We ran DD-PBE0 on PbSiO4 (space group P-421m) (on the lattice of SnSiO4) and found that its calculated smallest direct gap is 3.029 eV. When PdRuF6 (space group R-3) (+1% biaxial strain in the (0001) plane) is calculated with PBEsol (remark: doubtful: two programs disagree under PBEsol), the magnetic moment is 0.00 μB per atom. We ran HSE06 on ZnIn2SiN4 (space group I-42m) (remark: without LO-TO splitting) and found that its highest zone-center phonon is 794 cm⁻¹. We ran HSE06 on CaCdSn2O6 (space group Imm2) (on the lattice of CaMgSn2O6) and found that its calculated band gap is 3.51 eV.